Simulation summary

rev-vdW-DF2 run on germanium (100)-(2×1) surface with one OH group and one hydrogen atom per dimer and the groups lined up on one side of the row, band of the umbrella of CH3 bonded to Si (3 modes per cell) at the reacting site after the step O-H* + SiMe3(NMe2) → O-SiMe3* + HNMe2, in-plane cell area of 1.3 nm² (remark: the product may have lower forms) finished: harmonic wavenumber (intensity-weighted mean) = 1237 cm-1
DD-RSH-CAM run on zinc blende Ge0.5Si0.5, C substituting for Si (C_Si) finished: only stable charge = 0.00 e
rev-vdW-DF2 run on Al(C2H5)2F adsorbed on Al-terminated Al3Ti(110) (remark: this method missed its lab check on binding energies; some starts fell apart, so it may be short-lived) finished: harmonic free energy of adsorption at 10 Pa (200 °C) = -0.01 eV, harmonic free energy of adsorption at 10 Pa (300 °C) = 0.27 eV, harmonic free energy of adsorption at 10 Pa (400 °C) = 0.54 eV
PBEsol run on Cu/Ru(2 ML)/Cu(111) with the overlayer pseudomorphic, single adatom (remark: not checked against measurements; the adatom is partly embedded, or the surface buckles under it; probably depends on the cell's size; the added element's arrangement is assumed) finished: hopping diffusion barrier in the easiest direction = 0.866 eV
CCSD(T)//ωB97X-D3(BJ) run on gas-phase dissociative ionization e⁻ + AlMe(NHtBu) → AlMe⁺ + NHtBu + 2 e⁻ (remark: not checked against measurements) finished: thermochemical threshold energy at 0 K = 10.55 eV
rev-vdW-DF2 run on reaction Rh(C2H5)(PF3)2* + H* → Rh(PF3)2* + C2H6* on the Al/Rh-terminated RhAl(110) surface (remark: this method missed its lab check) finished: activation barrier from the separately adsorbed reactants = 0.42 eV
PBE0-D3(BJ)//ωB97X-D3(BJ) run on the gas-phase dissociative ionization e⁻ + SiH(NMe2)3 → SiH(NMe2)2⁺ + NMe2 + 2 e⁻ (remark: not checked against measurements) finished: thermochemical threshold energy at 0 K = 9.41 eV
scalar-relativistic r²SCAN run on Fe–W pair (neutral atoms, isolated), lowest electronic state identified finished: highest occupied orbital energy (0.7 Å apart) = -4.82 eV, highest occupied orbital energy (0.8 Å apart) = -4.45 eV, highest occupied orbital energy (0.9 Å apart) = -4.36 eV, highest occupied orbital energy (1 Å apart) = -4.29 eV, highest occupied orbital energy (1.1 Å apart) = -3.63 eV, highest occupied orbital energy (1.2 Å apart) = -3.59 eV
r²SCAN+rVV10 run on dried amorphous SiO2, with strained, exposed Si and 1.4 free OH per nm², reaction O-H* + GeCl4 → O-GeCl3* + HCl, 1.45 nm² cell (remark: one patch of a glass that a learned potential made; the slab has a lower form) finished: length of the new Ge-O bond in the product = 1.74 Å
r²SCAN ΔSCF run on amorphous mixed oxide of indium, gallium and zinc in the atomic proportions 1:1:4, O atom (neighbours Zn at 1.99 Å (which has 4 O), Zn at 2.00 Å (4 O), Zn at 2.02 Å (3 O), Zn at 2.03 Å (3 O); 1.81 Å from the defect) at an O vacancy holding two H (charge 0; as two H on metals; the missing O was bonded to 4 Zn; nearest metals Zn at 1.9 Å, Zn at 2.0 Å, Zn at 2.1 Å, Zn at 2.1 Å and Zn at 3.7 Å) (remark: not checked against measurements; a learned potential made the glass; includes a lasting rearrangement of the glass) finished: core-level O 1s binding-energy shift (relative to its element's mean in the defect-free film) = 0.02 eV
r2SCAN run on amorphous mixed oxide of indium, gallium and zinc in the atomic proportions 1:2:1, O atom (bonded to 2 Ga and 1 Zn; 3.69 Å from the defect) at an O vacancy (charge 0; the missing O was bonded to 2 Ga and 1 Zn; nearest metals Ga at 1.5 Å, Ga at 1.6 Å, Zn at 2.1 Å, Zn at 3.4 Å and Ga at 3.5 Å) (remark: not checked against measurements; a learned potential made the glass; with the core hole its sign may differ) finished: initial-state O 1s binding-energy shift (relative to its element's mean in the defect-free film) = 0.18 eV, initial-state O 1s binding-energy shift (relative to the same atom without the defect) = 0.01 eV
r²SCAN+rVV10 run on GeO2 in the amorphous state, reaction Ge-O + HF → Ge-F + H-O of one molecule with one Ge-O bond, before reaction, molecule adjacent to a single bond of length 1.73 Å selected for low TS energy, target Ge bound to 4 O, departing O bound to 2 Ge with a bond angle of 130° (remark: a learned potential made the glass) finished: Bader charge of the attacked Ge = 2.53 e, Bader charge of the leaving O = -1.27 e, Bader charge of the molecule's F = -0.80 e, Bader charge of the transferred H = 0.75 e
r2SCAN run on amorphous mixed oxide of indium, gallium and zinc in the atomic proportions 5:1:6, O atom (bonded to 2 Ga and 2 Zn at 1.83 to 2.49 Å), non-defective cell, melt-quench realization 3 (remark: such values missed their lab check; a learned potential made the glass) finished: quadrupole coupling C_Q of ¹⁷O = 4.70 MHz, field-gradient asymmetry η = 0.11
r²SCAN+rVV10 run on freestanding 6-cation-layer (100) slab cleaved from bulk C2/m β-Ga2O3, Miller indices referred to a 12.2 × 3.0 × 5.8 Å cell, clean surface (remark: not checked against measurements) finished: spacing between cation layers 1 and 2 (counted from the surface, mean of both faces) = 2.968 Å, spacing between cation layers 2 and 3 (counted from the surface, mean of both faces) = 2.942 Å, spacing between cation layers 3 and 4 (counted from the surface, mean of both faces) = 2.969 Å
ωB97M-V//ωB97X-D3(BJ) run on gas-phase dissociative electron attachment e⁻ + TiF(NMe2) → Ti(NMe2)⁻ + F (remark: not checked against measurements) finished: thermochemical threshold energy at 0 K = 5.73 eV
HSE06+D3(BJ)//r²SCAN+rVV10 run on W_6 on single-layer WS2, lowest-energy geometry found, no chemical reaction with the support (remark: the same calculation in r2SCAN+rVV10 missed its lab check) finished: binding energy per atom against isolated adatoms (positive if bound) = 3.37 eV, binding energy per atom against free atoms (positive if bound) = 4.94 eV